Simulation summary

* Ge3S2Te [P3m1, no. 156]: vdW-DF3-opt2 net magnetic moment 0.00 μB/atom
* Ga4S4Si [Pa-3, no. 205]: r²SCAN net magnetic moment 0.00 μB/atom
* Cr4V3 [R3m, no. 160]: r²SCAN net magnetic moment 0.00 μB/atom
* Gd3Bi2O8 [Cm]: r²SCAN net magnetic moment 0.00 μB/atom
* GaITe [Pnnm, no. 58]: r²SCAN+rVV10 net magnetic moment 0.00 μB/atom
* Cd3SeTe2 [I-4m2, no. 119]: r²SCAN+rVV10 net magnetic moment 0.00 μB/atom
* Ti5VC4 [C2/m]: r²SCAN net magnetic moment 0.00 μB/atom
* Mg26PbSe27 [Fm-3m, no. 225]: B3LYP net magnetic moment 0.00 μB/atom
* Bi3InS6 [P2_1/m, no. 11]: rev-vdW-DF2 net magnetic moment 0.00 μB/atom
* Bi4Ge5O18Rh [Pm, no. 6]: r²SCAN (remark: the magnetic order is undecided) net magnetic moment 0.04 μB/atom
* LiAuI4 [P21/c]: r²SCAN+D4 net magnetic moment 0.00 μB/atom
* LiSbF6 [R-3]: r²SCAN net magnetic moment 0.00 μB/atom